WMoSTe₃ (space group P3m1, no. 156), Bi(Te) (site 1 of 3), sublattice concentration 1/12 by DFT (PBE) (remark: doubtful: the moment doesn't fit the electron count, so bands are partly filled on this k-mesh) => total magnetization of the cell 0.546 Bohr magnetons, maximum spin magnetic moment on a single atom 0.092 Bohr magnetons
lanthanum niobium oxide (LaNbO₄) (space group I4₁/a, no. 88), Ba(La), sublattice concentration 1/4 by DFT (LDA) => total magnetization of the cell 0.999 Bohr magnetons, maximum spin magnetic moment on a single atom 0.076 Bohr magnetons
scandium aluminum nitride (ScAlN₂) (space group Cm, no. 8), Sr(Sc) (site 2 of 3), x_Sr = 8.33% by DFT (PBEsol) => total magnetization of the cell 1 Bohr magnetons, maximum spin magnetic moment on a single atom 0.456 Bohr magnetons
calcium copper fluoride (CaCuF₄) (space group I4/mcm, no. 140), S(F), sublattice concentration 1/16 by TASK => total magnetization of the cell 3 Bohr magnetons, maximum spin magnetic moment on a single atom 0.820 Bohr magnetons
cesium copper titanium selenide (Cs₂Cu₂TiSe₄) (space group P4₂/mcm, no. 132), Mn(Cu), sublattice concentration 1/8 by DFT (PBEsol) => total magnetization of the cell 4 Bohr magnetons, maximum spin magnetic moment on a single atom 3.565 Bohr magnetons
BiOBr, Sn(Bi) in a sheet, sublattice concentration 1/8 by DFT (PBE) => total magnetization of the cell 1 Bohr magnetons, maximum spin magnetic moment on a single atom 0.528 Bohr magnetons
gallium aluminum oxide (Ga₃AlO₆) (space group Cm, no. 8), V(Ga) (q = 0) (site 1 of 3), supercell of 30 atoms by DFT (PBE) => total magnetization of the cell 2.999 Bohr magnetons, maximum spin magnetic moment on a single atom 0.419 Bohr magnetons
GeSi₃O₈ (space group C2, no. 5), Al(Si) (site 1 of 2), sublattice concentration 1/6 by optB88-vdW => total magnetization of the cell 1 Bohr magnetons, maximum spin magnetic moment on a single atom 0.179 Bohr magnetons
Ruddlesden–Popper Ba₃Zr₂O₇, Hᵢ (q = 0), supercell of 24 atoms by DFT (PBE) (remark: doubtful: the moment doesn't fit the electron count, so bands are partly filled on this k-mesh) => total magnetization of the cell 0.556 Bohr magnetons, maximum spin magnetic moment on a single atom 0.019 Bohr magnetons
zirconium tin sulfide (ZrSnS₄) (space group P3̄m1, no. 164), vanadium incorporated on the Zr sublattice, sublattice concentration 1/4 by r²SCAN+D3(BJ) => total magnetization of the cell 1 Bohr magnetons, maximum spin magnetic moment on a single atom 1.118 Bohr magnetons
indium gallium nitride (InGa₂N₃) (space group P3m1, no. 156), Pb(In) (site 1 of 2), sublattice concentration 1/6 by DFT (r2SCAN) (remark: doubtful) => total magnetization of the cell 0.125 Bohr magnetons, maximum spin magnetic moment on a single atom 0.023 Bohr magnetons
HfZrSi2O8 (space group I-4m2), neutral Si vacancy (site 1 of 2), 36-atom cell by DFT (r2SCAN) => total magnetization of the cell 4 Bohr magnetons, maximum spin magnetic moment on a single atom 0.761 Bohr magnetons